DFT results

| Crystal | Space group | Functional | Remark | Formation energy from the elements [eV/atom] |
|---|---|---|---|---|
| NaLuCo4O8 | F-43m | r²SCAN | - | -1.80 |
| SnInCuTe4 | Imma, orthorhombic | MACE-MPA-0 (machine-learned potential) | - | -0.19 |
| Ru2Si3 | P-3m1, trigonal | AM05 | - | -0.49 |
| NiPb3O4 | R-3c, rhombohedral | r²SCAN | - | -0.94 |
| ULi3O4 | P2/c, monoclinic | GGA-PBEsol | - | -2.54 |
| GaInZn8Ti10 | I4/mmm, tetragonal | r2SCAN+SOC | - | -0.25 |
| Zn5Au4 | I4/mmm, tetragonal | r²SCAN | - | -0.16 |
| CsAsCl6 | R-3m | GGA-PBEsol | - | -0.94 |
| CoFe7 | Fm-3m | GGA-PBEsol | doubtful | 0.06 |
| Al5CuFeLa | Imm2, orthorhombic | HSE | - | -0.24 |
| AgPt4U | F-43m, cubic | r²SCAN | doubtful: the cells may be in different spin or electronic states, so their differences needn't come from the stated change | -0.56 |
| Pd3AgNb6 | Amm2, orthorhombic | r2SCAN+SOC | - | -0.17 |
| AgHfGe2 | P4/nmm, tetragonal | PET-MAD-S 1.6 (machine-learned potential) | - | -0.29 |
| ordered HgSe0.75Te0.25 | R3m, rhombohedral | GGA-PBEsol | - | -0.16 |
| In3Ru2Mn | P4/mmm, tetragonal | r²SCAN | - | -0.01 |
| La4Ge2SSe | Cmmm, orthorhombic | GGA-PBEsol | - | -1.51 |
| Hg3ZnS4 | Amm2 | r²SCAN | - | -0.37 |
| SnBa4 | I4/m, tetragonal | r²SCAN | - | -0.36 |
| ordered In0.875Al0.125P | Pmm2, orthorhombic | OFR2 | doubtful: it includes the strain energy of another functional's geometry | 0.03 |
| CuKC2 | P4/mmm, tetragonal | DFT-LDA | doubtful: it includes the strain energy of another functional's geometry | 0.44 |
| C6H12N4O8Si | P-1, triclinic | GGA-PBEsol | doubtful: it includes the strain energy of another functional's geometry | -0.41 |
| AlGaY4N6 | C2/m, monoclinic | PET-OMat-S (machine-learned potential) | - | -1.24 |
| LiNiY | Pmma, orthorhombic | TM | - | -0.13 |
| NiPt6Ru | P4/mmm, tetragonal | HSE | doubtful: it includes the strain energy of another functional's geometry | -0.16 |
| CoMo4Nb | F-43m, cubic | r²SCAN | not the ground state; doubtful | 0.41 |
| Cu5Mg | P-62m, hexagonal | SCAN | doubtful: it includes the strain energy of another functional's geometry | -0.04 |
| Ga4BNAs4 | Imm2, orthorhombic | SCAN+rVV10 | doubtful: it includes the strain energy of another functional's geometry | 0.01 |
| Sn2AgYS4 | P2/m, monoclinic | SevenNet-l3i5 (machine-learned potential) | - | -0.79 |
| TaW2Mo8 | C2/m | GGA-PBEsol | - | -0.05 |
| Sc2S2Se | Immm | DFT-LDA | doubtful: it includes the strain energy of another functional's geometry | -1.95 |
| Ti3Sn5 | Pmmm | PET-OMat-S (machine-learned potential) | - | -0.10 |
| Pt3Sc2Mg2 | R-3m, rhombohedral | GGA-PBEsol | - | -0.97 |